DFT results

unsupported 2-cation-layer Hf<sub>0.5</sub>Zr<sub>0.5</sub>O<sub>2</sub> (110) slab cleaved from the tetragonal P42/nmc phase, indexed on a 3.6 × 3.6 × 5.2 Å cell, Hf and Zr in alternate planes, in-plane lattice relaxed, with areas as cut, bare, held to its symmetry
functional: r2SCAN+rVV10
remark: not checked against measurements; the film left that phase as it relaxed, and what it became depends on the search
lower principal in-plane strain from the bulk's lattice (positive if tensile): -5.96 %
higher principal in-plane strain from the bulk's lattice (positive if tensile): -3.81 %
energy gained by relaxing the in-plane lattice: 203.3 meV per cation

a free-standing (11-20) film of 10 cation layers cut from wurtzite (P63mc) GaN, in-plane lattice relaxed, with areas as cut, bare
functional: r2SCAN+rVV10
remark: not checked against measurements
lower principal in-plane strain from the bulk's lattice (positive if tensile): 0.27 %
higher principal in-plane strain from the bulk's lattice (positive if tensile): 0.34 %
energy gained by relaxing the in-plane lattice: 0.0 meV per cation

a free-standing (011) film of 8 cation layers cut from polar orthorhombic (Pca21) HfO2, polar axis c, in-plane lattice relaxed, with areas as cut, bare, faces named by its polarization as cut
functional: r2SCAN+rVV10
remark: not checked against measurements; the film left that phase as it relaxed, and what it became depends on the search
lower principal in-plane strain from the bulk's lattice (positive if tensile): -5.51 %
higher principal in-plane strain from the bulk's lattice (positive if tensile): 2.85 %
energy gained by relaxing the in-plane lattice: 108.6 meV per cation

freestanding (11-20)-oriented film of wurtzite ZnO (P63mc, 10 cation layers thick), in-plane lattice relaxed, with areas as cut, bare
functional: r2SCAN+rVV10
remark: not checked against measurements
lower principal in-plane strain from the bulk's lattice (positive if tensile): 0.10 %
higher principal in-plane strain from the bulk's lattice (positive if tensile): 0.68 %
energy gained by relaxing the in-plane lattice: 0.4 meV per cation

free-standing (100) slab of monoclinic (P21/c) ZrO<sub>2</sub> with 6 cation layers, in-plane lattice relaxed, with areas as cut, bare
functional: r2SCAN+rVV10
remark: not checked against measurements
lower principal in-plane strain from the bulk's lattice (positive if tensile): -0.54 %
higher principal in-plane strain from the bulk's lattice (positive if tensile): 0.57 %
energy gained by relaxing the in-plane lattice: 1.1 meV per cation

isolated Al<sub>2</sub>O<sub>3</sub>(001) slab of 6 cation layers built from the θ phase (C2/m), indexed on a 11.8 × 2.9 × 5.6 Å cell, in-plane lattice relaxed, with areas as cut, bare
functional: r2SCAN+rVV10
remark: not checked against measurements; the film left that phase as it relaxed, and what it became depends on the search
lower principal in-plane strain from the bulk's lattice (positive if tensile): -9.87 %
higher principal in-plane strain from the bulk's lattice (positive if tensile): -0.78 %
energy gained by relaxing the in-plane lattice: 103.9 meV per cation

free-standing SnO<sub>2</sub> in the rutile structure (P42/mnm, (100) slab, thickness = 6 cation layers), in-plane lattice relaxed, with areas as cut, bare
functional: r2SCAN+rVV10
remark: not checked against measurements
lower principal in-plane strain from the bulk's lattice (positive if tensile): -1.74 %
higher principal in-plane strain from the bulk's lattice (positive if tensile): 1.17 %
energy gained by relaxing the in-plane lattice: 14.0 meV per cation